First-principles data

Mn on Zn's site in ZnInGaO4 [R3m] (ordered model, charge +1, 4 unpaired electrons, no free-carrier scattering, averaged over directions) was studied in r2SCAN + T-matrix and Boltzmann transport (remark: this method missed its lab check on dopants that give free carriers; the defect's scattering is probably a little low; leaves out scattering by the defect's spin or reorientation; the real, disordered material conducts heat much less well), where its threshold defect concentration (lowering the lattice thermal conductivity at 300 K by 10%) equals 1.1e+20 cm⁻³.